Computed values

Calculations on the aqueous cleavage of the Sb-O bond of Sb(OH)2-OSb(OH)2 (a cluster model of the native oxide of a III-V compound of Sb) by water (neat H₂O, associative path, 3 added explicit H₂O) with r2SCAN-D4/SMD//B3LYP-D4 (remark: this method missed its lab check; the change with temperature is unreliable) yield a log10 of the pseudo-first-order Eyring rate constant per bond in s⁻¹ at 80 °C in pure water of 3.8 and a log10 of the pseudo-first-order Eyring rate constant per bond in s⁻¹ at 160 °C in pure water of 3.6.
Calculations on H transfer from adsorbed Cp to the Co/Si-terminated CoSi(100) surface to form cyclo[CCHCHCHCH]* and H* with harmonic transition-state theory on RPBE//rev-vdW-DF2 (remark: the barrier may be too low, as DFT didn't follow the whole path) yield a decadic logarithm of the forward rate coefficient in s⁻¹ at 200 °C of -1.2, a decadic logarithm of the forward rate coefficient in s⁻¹ at 300 °C of 1.2, a decadic logarithm of the forward rate coefficient in s⁻¹ at 400 °C of 3.0 and a log10 of the reverse rate coefficient in s⁻¹ per surface site at 300 °C, for unit coverages of the reacting species of 5.0.
With DFT (r2SCAN), we obtain for an O atom (bonded to 2 In and 1 Zn; 3.58 Å from the defect) at an O vacancy holding one H (charge +1; as H on metal; the missing O was bonded to 2 In and 2 Zn; nearest metals In at 2.0 Å, Zn at 2.2 Å, In at 2.2 Å, Zn at 2.3 Å and Ga at 3.4 Å) in a-InGaZnO4 (low density, 5.24 g/cc) (remark: such values missed their lab check; a learned potential made the glass) a NQCC C_Q for ¹⁷O of 5.05 MHz and an electric field gradient asymmetry parameter of 0.32.
Calculations on a palladium dopant on a carbon site in 3C-silicon carbide (1×10²⁰ cm⁻³ of defects in the +2 charge state, neglecting phonon-carrier scattering) with PBEsol (partly with r2SCAN force constants) + T-matrix and Boltzmann transport (remark: the same calculation in r2SCAN missed its lab check on dopants that give free carriers; the defect's scattering is probably a little low; from a small supercell, whose images affect the defect strongly) yield a mean defect-induced phonon scattering rate at 2 THz of 15 ns⁻¹, a mean defect-induced phonon scattering rate at 3 THz of 29 ns⁻¹, a mean defect-induced phonon scattering rate at 4 THz of 14 ns⁻¹, a mean defect-induced phonon scattering rate at 6 THz of 36 ns⁻¹, a mean defect-induced phonon scattering rate at 8 THz of 110 ns⁻¹ and a mean defect-induced phonon scattering rate at 12 THz of 130 ns⁻¹.
Calculations on the reaction Hthd → thd* + H* (by O-H scission, opening one of the surface's Si-N bonds; Hthd = 2,2,6,6-tetramethyl-3,5-heptanedione (enol)) on amorphous Si3N4 with surface densities of 4.3 NH2 and 4.3 NH per nm² (2.33 nm² supercell) with optB88-vdW//r2SCAN+rVV10 (remark: not checked against measurements; its edge-sharing tetrahedra may be unusually reactive; one patch of a glass that a learned potential made; the slab has a lower form) yield a ΔE_rxn (separated reactants → adsorbed products) of -0.78 eV.
With r2SCAN on HSE06 geometries, we obtain for the germanium–zinc complex (Ge_Si–Zn_Si) in diamond cubic silicon (Fd-3m) (charge +1, spin 3/2, about C3v symmetry, nucleus: Si with 3 Si at 2.35 to 2.36 Å and 1 Ge at 2.39 Å, 3.95 Å from the atom with the most spin, mean of 3 alike) (remark: the ground state is unsure; probably depends on the cell's size; sensitive to the k-mesh) a Voronoi spin population of the atom of 0.040 electrons.
With r2SCAN+rVV10//rev-vdW-DF2, we obtain for the reaction Mo(CH3C(CH2)(CH3)N)((CH3)3CN)(N(CH3)2)2* → Mo((CH3)3CN)(N(CH3)2)2* + CH3C(CH2)(CH3)N* on Mo(110) (remark: the same calculation in rev-vdW-DF2 missed its lab check; only an estimate, as no saddle converged) an activation energy (Ea) relative to the adsorbed reactant state of 0.92 eV.
Calculations on the gas-phase dissociative ionization e⁻ + nBuNH2 → NH2CH2CH2 + C2H5⁺ + 2 e⁻ (parent molecule: butylamine) with ωB97M-V//ωB97X-D3(BJ) yield a minimum energy thermochemically required for the reaction at 0 K of 11.72 eV.
With detailed balance with unit sticking on optB88-vdW//rev-vdW-DF2, we obtain for CH3CH(CH3)CH2CH(CH3)CH3 on Ru(0001) (remark: the same calculation in rev-vdW-DF2 missed its lab check on binding energies) a log10(k_des/s⁻¹) at 200 °C of 6.8, a log10(k_des/s⁻¹) at 300 °C of 8.5 and a log10(k_des/s⁻¹) at 400 °C of 9.6.
Calculations on the reaction aniline → NHPh* + H* (by N-H scission, opening one of the surface's Si-O bonds) on α-cristobalite SiO2(101) slab terminated with NH2 at 4.9 groups/nm² (1.63 nm² supercell, gas pressure 10 Pa) with transition-state theory on ωB97M-V//r2SCAN+rVV10 (remark: r2SCAN+rVV10 missed its lab check on sticking probabilities; the product can fall back, so it assumes a further step that takes 1 s; the slab has a lower form; the surface is metastable, as it has a lower form; with estimated vibrations) yield a log10 of the net rate per site in s⁻¹ at 150 °C, for this reaction in the absence of competing ones of -22.7, a log10 of the net rate per site in s⁻¹ at 250 °C, for this reaction in the absence of competing ones of -21.1, a log10 of the net rate per site in s⁻¹ at 350 °C, for this reaction in the absence of competing ones of -20.0 and a log10 of the net rate per site in s⁻¹ at 450 °C, for this reaction in the absence of competing ones of -19.2.
With RPBE//r2SCAN+rVV10, we obtain for the reaction O-Hf(C5H5)(NMe2)2* + O3 → O-Hf(NMe2)2(C5H5O3)* (oxidant's insertion; following O-H* + HfCp(NMe2)3 → O-Hf(C5H5)(NMe2)2* + HNMe2; the grafted Hf is bonded to two O of the surface) on hydroxylated monoclinic-phase HfO2 (-111), OH site density 2.3 per nm² terminal plus 2.3 per nm² bridging (1.31 nm² surface cell) (remark: not checked against measurements; a barrierless path may exist; one determinant describes ozone poorly) an activation barrier from the adsorbed state of 0.45 eV, a ΔETS with reactants at infinite separation as reference of 0.43 eV and a reverse reaction barrier of 0.82 eV.
With transition-state theory on optB88-vdW//r2SCAN+rVV10, we obtain for the reaction MoCl5 → MoCl4* + Cl* at a full inhibitor layer of acetylacetone (enol) (bound by Hacac + OH* → C5H7O2* + H2O; 3.1 per nm²), less one molecule per cell, on amorphous Ta2O5 with 4.7 OH per nm² (1.27 nm² cell, gas at 10 Pa) (remark: not checked against measurements; from a constrained structure, not a true saddle; one patch of a glass that a learned potential made; the reference layer relaxed to a lower form; the slab has a lower form; with estimated vibrations) a base-10 logarithm of the unimolecular rate constant from the adsorbed state in s⁻¹ at 400 °C of 8.8.
With ωB97M-V/SMD//B3LYP-D4, we obtain for F⁻-induced Y–O bond scission in the Y2O3 model cluster YF2(H2O)-OY(OH)2(H2O) in water (with 3 extra explicit water molecules and 1 M etchant, route where the new group first attaches to the metal) (remark: this method missed its lab check; includes the metal's uptake of water; the metal may hold too few waters; forms with a further bridge, which can be much lower, were left out) a Gibbs free energy of the product complex relative to the separated reactants at 25 °C of -53.6 kJ mol⁻¹.
With ωB97M-V//ωB97X-D3(BJ), we obtain for the gas-phase dissociation GeMe(OMe)2⁻ → GeMe(OMe) + OCH3⁻ (remark: not checked against measurements) an E_diss at 0 K of 2.61 eV.
With HSE06-D3//r2SCAN+rVV10, we obtain for SiH4 adsorbed on the bare (111) surface of Ge in a (2×2) adatom plus rest-atom reconstruction (not dissociated, surface concentration 0.60E14 cm-2) (remark: the same calculation in r2SCAN+rVV10 missed its lab check) an adsorption energy, defined as E(adsorbate/surface) − E(surface) − E(free adsorbate) of -0.37 eV.
Calculations on 3C-SiC (F-43m) with Te on 3.12% of the C sites (1.5×10²¹ cm⁻³) (periodic array of neutral dopants, at the undoped r2SCAN lattice, no spin-orbit coupling) with HSE06 on r2SCAN geometries (remark: not checked against measurements) yield an electron–dopant coupling strength (RMS matrix element × cell volume, Δk = 1.44 Å⁻¹, 0.00 eV from the CB edge) of 200 eV Å³.